| Compound | Symmetry | Case | Method | Remark | Result |
|---|---|---|---|---|---|
| NaRa2O6At | Fm-3m | neutral interstitial Cu atom, relative to the pure elements, supercell of 30 atoms | PBEsol | - | E_f 2.4 eV |
| YNpSb2 | P4/mmm | - | r2SCAN | - | magnetization M 1.0 Bohr magnetons per atom |
| barium titanate | C2221 | Ba-site Na (site 2 of 2), 1 out of 6 | r2SCAN+D3(BJ)-ATM | - | substitution energy E_sub 5.1 eV |
| Ba3Mg4Zn4 | I-42m | neutral antisite Mg on the Zn sublattice, relative to the pure elements, supercell of 33 atoms | HSE06 | doubtful: it includes the strain energy of another functional's geometry | E_f 0.3 eV |